Simulation summary

With DFT-PBE, we obtain for V substituting for Nb in Ta3NbC4 (Pm-3m) (1 in 4) a density of states within about 0.4 eV of the Fermi energy of 0.361 states/eV per atom.
With DFT (LDA), we obtain for trigonal NbS₂ScSe₂ (#156) an E_f of -1.26 eV/atom.
Calculations on orthorhombic AgSi₄ (#69) with DFT-PBEsol yield an E_f of 0.29 eV/atom.
Calculations on a neutral Cl vacancy (6-fold site) in Suzuki-type Li6MgCl8 (Fm-3m) (30-atom cell, from the pure elements) with DFT-r2SCAN (remark: doubtful: it includes the strain energy of another functional's geometry) yield a defect formation enthalpy ΔH_f of 5.02 eV.
Calculations on rhombohedral CdHgTe₂ (#160) with DFT-PBE yield a unit-cell parameter a of 4.704 Å and a unit cell dimension c of 23.00 Å.
With DFT-PBE, we obtain for the (110) surface of ScTaFeCo (P4mm) (4.3 Å film) a density of states within about 0.2 eV of the Fermi energy of 1.103 states/eV per atom and a maximum local spin moment of 1.194 μB.
Calculations on monoclinic Bi₂SSb₂Se₃Te₂ (#8) with PET-MAD-S 1.6+D3(BJ) (machine-learned potential) yield an E_f of -0.33 eV/atom.
Calculations on tetragonal Ga₂NP (#115) with DFT-PBEsol yield an atomic volume of 15.4 A^3/atom.
With DFT-PBEsol, we obtain for the L10 CoPt(1 1 0) surface (#123) (t_film = 7.5 Å) a density of states within about 0.2 eV of the Fermi energy of 1.459 states/eV per atom, a near-E_F spin polarization of -63.84 % and a maximum local spin moment of 1.984 μB.
With DFT-PBEsol, we obtain for the cubic lithium aluminium hydride(1 1 0) surface (#215) (t_film = 14.2 Å) a surface formation energy of 0.23 J m-2.
With r²SCAN+D4, we obtain for a 2D sheet of rhombohedral Sb₂Se₂Te (#166) (3 monolayers) a calculated minimum direct energy gap of 0.706 eV.
Calculations on an aluminum substitutional on nickel (Al_Ni) (site 2 of 5) in orthorhombic CoFe₃Ni₈ (#47) (with 12.5% aluminum) with WC yield a density of states within about 0.4 eV of the Fermi energy of 0.904 states/eV per atom, a near-E_F spin polarization of -52.69 % and a maximum local spin moment of 2.844 μB.